When Mg6Sn2Ge (Immm) is calculated with r²SCAN, the hole mass (along a) is 0.16 m_e, the hole mass (along b) is 0.34 m_e and the hole mass (along c) is 0.83 m_e.
We ran r²SCAN+rVV10 on C$_{6}$H$_{14}$N$_{8}$O$_{4}$ (P2$_{1}$/c) and found that its hole mass (along c) is 3.2 m_e and its hole mass (along b) is 3.4 m_e.
When orthorhombic EuScO$_{3}$ is calculated with r²SCAN, the hole mass (along c) is 2.8 m_e, the hole mass (along a) is 3.6 m_e and the hole mass (along b) is 12 m_e.
We ran r²SCAN+U on Ba$_{3}$Ta$_{2}$VO$_{9}$ (P$\bar{3}$m1) and found that its hole mass (in the ab plane) is 1.8 m_e and its hole mass (along c) is 32 m_e.
We ran r²SCAN+rVV10 on HgH$_{2}$SeBr$_{2}$ (Cmc2$_{1}$) and found that its hole mass (along a) is 1.3 m_e, its hole mass (along c) is 2.3 m_e and its hole mass (along b) is 8.0 m_e.
We ran r²SCAN+rVV10 on C$_{16}$H$_{10}$Se$_{4}$ (P2$_{1}$/c) and found that its hole mass (along c) is 3.8 m_e, its hole mass (along b) is 9.7 m_e and its hole mass (normal to the bc plane) is 22 m_e.
We ran r²SCAN on Cs$_{2}$SrAs$_{2}$O$_{7}$ (C2/c) and found that its hole mass (along b) is 7.6 m_e, its hole mass (at 3° from a) is 8.4 m_e and its hole mass (at 3° from the normal to the ab plane) is 31 m_e.
When Li3Ni2F7 (Cmc21) is calculated with r²SCAN+U, the hole mass (along c) is 3.4 m_e and the hole mass (along b) is 3.6 m_e.
We ran r²SCAN on La$_{3}$CoInS$_{7}$ (P6$_{3}$) and found that its hole mass (in the ab plane) is 18 m_e and its hole mass (along c) is 3.8 m_e.
We ran r²SCAN on apatite-type Sr$_{10}$(PO$_{4}$)$_{6}$S and found that its hole mass (in the ab plane) is 12 m_e.
We ran r²SCAN+rVV10 on N2O4 (P-1) and found that its hole mass (at 25° from the normal to the ab plane) is 0.58 m_e, its hole mass (at 21° from a) is 6.2 m_e and its hole mass (at 2° from the normal to the ac plane) is 36 m_e.
We ran r²SCAN+rVV10 on NH$_{4}$BAsO$_{4}$F (Cc) and found that its hole mass (along b) is 17 m_e, its hole mass (at 35° from [10−1]) is 28 m_e and its hole mass (at 16° from [101]) is 41 m_e.